Computed values

romarchite (SnO) by r2SCAN+rVV10 => rms displacement at 298 K (Sn, c) 0.125 Å, rms displacement at 298 K (Sn, perpendicular to c) 0.088 Å, rms displacement at 298 K (O, c) 0.146 Å, rms displacement at 298 K (O, perpendicular to c) 0.088 Å